First-principles data

r²SCAN+rVV10 run on Sc3P in Pnma finished: magnetic moment = 0.00 μB per atom
r²SCAN+rVV10 run on MgZnSe2 in Pmn21 finished: volume = 24.2 Å³ per atom
r²SCAN+rVV10 run on layered perovskite Sr2TiO4 finished: magnetic moment = 0.00 μB per atom
HSE run on In6MoO12 in R-3 finished: volume = 12.2 Å³ per atom
r²SCAN run on Pd5Al6 in Immm finished: shear modulus = 62 GPa, Young's modulus = 163 GPa
r²SCAN+U run on ZnFeF4 in Cmmm finished: magnetic moment = 0.00 μB per atom
r²SCAN run on Ag3Al5 in Cm finished: phonon-limited resistivity at 300 K = 7.1 μΩ cm
r²SCAN+DMFT at 600 K with a fixed double counting, paramagnetic, with an assumed rate for phonons run on HfCoGa in P-62m (remark: with mostly assumed scattering) finished: resistivity at 600 K by DMFT = 83 μΩ cm, paramagnet's Seebeck coefficient at 600 K by DMFT = -12 μV/K